Calculated properties

Q: What does PW91 give for AlBN2 (P-4m2)?
A: The mean electron mass is 0.42 electron masses.

Task: estimate the PBE+D3(BJ) result for MoWSe4 (C2/m) (-1.5% axial strain in the [010] direction) (remark: doubtful).
Answer: mean electron mass 0.47 electron masses

Q: What does GGA-PBEsol give for Pb2SbNbO6 (Amm2) (+2.4% biaxial strain in the (001) plane)?
A: The mean electron mass is 0.63 electron masses.

Task: estimate the PBE+SOC result for GeTeO4 (Cmmm) (pressure: 20 GPa) (remark: doubtful: the gap is so narrow that the bands may be inverted).
Answer: mean electron mass 0.77 electron masses

Task: estimate the rev-vdW-DF2 result for Ge4SSe2Te (Pm) (+4.5% uniaxial strain along [010]).
Answer: mean electron mass 0.22 electron masses

Task: estimate the RPBE result for NbTa3O10 (Cm) (remark: doubtful).
Answer: mean electron mass 0.42 electron masses

Task: estimate the GLLB-SC result for a 2D form of PbSnSSe (biaxially strained in plane by -0.75%).
Answer: mean electron mass 0.18 electron masses

Q: What does GGA-PBEsol give for NbNaS3 (R3c)?
A: The mean electron mass is 0.39 electron masses.

Task: estimate the r²SCAN result for hexagonal La2O2S.
Answer: mean electron mass 0.97 electron masses

Task: estimate the GGA-PBE result for Zr2TiSiO8 (Cmm2) (remark: doubtful).
Answer: mean electron mass 1.71 electron masses

Task: estimate the r²SCAN result for InAlPAs (R3m) (remark: doubtful).
Answer: mean electron mass 0.33 electron masses

Q: What does DFT-LDA give for GeBi4Te7 (P-3m1) (+2% biaxial strain in the (0001) plane) (remark: doubtful: the gap is so narrow that the bands may be inverted)?
A: The mean electron mass is 0.11 electron masses.
In the lab, GeBi4Te7 (P-3m1) shows an electron mass of 0.27 m_e (298 K, conductivity mass, strongly degenerate n-type, plasma-edge reflectivity).

Q: What does WC give for TlReS4 (I41/amd) (at 3 GPa) (remark: doubtful)?
A: The mean electron mass is 0.58 electron masses.

Q: What does GGA-PBEsol give for ZnCd4S3Se2 (R3m) ((0001) biaxial strain, ε = +2.4%)?
A: The mean electron mass is 0.08 electron masses.

Q: What does GLLB-SC give for a 2D form of ScSbSe2Te?
A: The mean electron mass is 0.18 electron masses.

Task: estimate the AM05 result for AlGa6P3As4 (R3m) (+1.5% axial strain in the [11-20] direction).
Answer: mean electron mass 0.18 electron masses

Task: estimate the GGA-PBEsol result for CdMgS2 (R-3m) ((0001) biaxial strain, ε = -0.75%).
Answer: mean electron mass 0.28 electron masses

Task: estimate the GGA-PBE result for SnSiC2 (P63mc).
Answer: mean electron mass 0.35 electron masses

Task: estimate the r²SCAN result for elpasolite YNaRb2F6 (Fm-3m).
Answer: mean electron mass 0.51 electron masses

Q: What does GGA-PBEsol give for Ti2ZrBa3O9 (Pmm2) (pressure: 10 GPa)?
A: The mean electron mass is 0.95 electron masses.

Task: estimate the PBE+D3(BJ) result for CdI2-type MgI2 (P-3m1) (+2.4% biaxial strain in the (0001) plane, other dimensions held).
Answer: mean electron mass 0.50 electron masses

Task: estimate the r²SCAN result for rutile TiO2 (P42/mnm) ((001) biaxial strain, ε = +0.75%) (remark: doubtful).
Answer: mean electron mass 0.87 electron masses
Measurements on unstrained TiO2 (anatase, I41/amd) find an electron mass of 1 m_e (single crystal).

Task: estimate the rVV10 result for In4GaAlP6 (Cm) (-3% uniaxial strain along [100]).
Answer: mean electron mass 0.10 electron masses

Q: What does GFN1-xTB (tight binding) give for Ge3Si11 (Imm2) (remark: doubtful)?
A: The mean electron mass is 0.49 electron masses.